Calculated properties

DD-r2SCAN gives Rh on Hf's site in HfZrO4 (Pc) (net spin 2 μB at charge +1 and 1 μB at charge 0) a transition level above valence band (+1/0) of 1.42 eV and a transition level below conduction band (+1/0) of 4.91 eV.
DFT-HSE06 gives a Nb atom occupying a Mg lattice site in Mg1 Se8 Zn7 (F-43m) (chemically ordered alloy) (remark: less sure for a partly filled d or f shell; the host's gap may be too narrow) a transition level above valence band (+2/+1) of 0.56 eV, a transition level below conduction band (+2/+1) of 1.94 eV, a transition level above valence band (+1/0) of 2.39 eV and a transition level below conduction band (+1/0) of 0.11 eV.